First-principles data

Ba1 Ca2 Pt1 Sr1 in P2/m, Zr_{Ca}, 1 in 12 | HSE06 | density of states within about 0.4 eV of the Fermi energy: 0.703 states/eV per atom
Ge5 Sn1 in C2221, Ga_{Ge} (site 2 of 4), 1 in 20 | BEEF-vdW | density of states within about 0.4 eV of the Fermi energy: 0.158 states/eV per atom
Sb4 Sc3 Y1 in Cmmm, Ca_{Sc} (site 1 of 2), 1 in 12 | r2SCAN | density of states within about 0.4 eV of the Fermi energy: 0.160 states/eV per atom
Cu2 Yb1 in P63/mmc, Au_{Cu} (site 2 of 2), 4.17% Au | HSE06 (remark: doubtful) | density of states within about 0.4 eV of the Fermi energy: 0.403 states/eV per atom